Simulation summary

P-31m Ta2N(11-2-1) on I-42d CdSnAs2(110) by r2SCAN+rVV10 with HSE06 band edges (remark: this method failed a lab check: a barrier's change between two metals on one substrate) => n-type Schottky barrier -0.41 eV, p-type Schottky barrier 0.59 eV
platinum ditelluride/1L lead iodide junction by r2SCAN+rVV10 with HSE06 band edges (remark: this method failed a lab check: a barrier's change between two contacts, against spectra) => n-type Schottky barrier 0.027 eV
lanthanum/CdZnTe₂(001) by r2SCAN with HSE06 band edges (remark: this method failed a lab check: a barrier's change between two contacts on one III–V crystal; this method failed a lab check: a barrier's change between two nitrides or other such compounds on Si or Ge) => n-type Schottky barrier -0.18 eV, p-type Schottky barrier 1.66 eV
amorphous Ti₀.₇Ta₀.₃O₂.₁₅–gallium nitride interface by r2SCAN with hybrid band edges (remark: a learned potential made the glass; this method failed a lab check: barrier for electrons) => ΔEc (Ti₀.₇Ta₀.₃O₂.₁₅ relative to GaN) 0.794 eV